| Compound | Space group | Case | Theory | Result |
|---|---|---|---|---|
| ZrHf3S6Se2 | Pm, monoclinic | +4.5% biaxial strain parallel to (001), zero out-of-plane strain | optB86b-vdW | direction-averaged hole mass mh (harmonic mean) 0.725 m₀ |
| LaOBiS2 | P4/nmm | +1.5% uniaxial strain along [110] | vdW-DF-cx | direction-averaged hole mass mh (harmonic mean) 1.652 m₀; E_strained − E_unstrained 2.238 meV/atom; applied uniaxial stress (σ > 0 for tension) 2.082 GPa |